Computed values

1. Al2O3/GaN(0001) interface, O vacancy with added 2 H (charge 0; 0.7 Å into the amorphous Al2O3 from the interface at the Ga face (0001) of GaN; nearest its centre are H at 0.9 Å, H at 1.4 Å and Ga at 1.6 Å) in a stack: PBEsol on HSE06 geometries (remark: atoms' shifts narrowly missed their lab check; one small model of the interface; the glass has partly ordered) initial-state Ga 2p binding-energy shift caused by the defect (one atom 1.6 Å from the defect's centre) 0.24 eV, initial-state Al 2p binding-energy shift caused by the defect (one atom 2.0 Å from the defect's centre) 0.11 eV, initial-state Al 2p binding-energy shift caused by the defect (one atom 2.4 Å from the defect's centre) 0.16 eV, initial-state O 1s binding-energy shift caused by the defect (one atom 2.5 Å from the defect's centre) 0.16 eV, initial-state O 1s binding-energy shift caused by the defect (one atom 2.6 Å from the defect's centre) -0.37 eV, initial-state N 1s binding-energy shift caused by the defect (one atom 2.7 Å from the defect's centre) 0.02 eV
2. Al2SiO5/GaN(0001) interface, Ga dangling bond (backed by three N) with added Cl (charge 0; 0.1 Å into the GaN from the interface at the Ga face (0001) of GaN; nearest its centre are Cl at 1.1 Å, Ga at 1.1 Å and N at 2.2 Å) in a stack: PBEsol on HSE06 geometries (remark: atoms' shifts narrowly missed their lab check; one small model of the interface; includes a wider rearrangement of the stack) initial-state Ga 2p binding-energy shift caused by the defect (one atom 1.1 Å from the defect's centre) 0.61 eV, initial-state N 1s binding-energy shift caused by the defect (one atom 2.2 Å from the defect's centre) 0.11 eV, initial-state N 1s binding-energy shift caused by the defect (one atom 2.5 Å from the defect's centre) 0.23 eV, initial-state N 1s binding-energy shift caused by the defect (one atom 2.6 Å from the defect's centre) 0.32 eV, initial-state Ga 2p binding-energy shift caused by the defect (one atom 2.9 Å from the defect's centre) -0.08 eV, initial-state O 1s binding-energy shift caused by the defect (one atom 3.1 Å from the defect's centre) 0.45 eV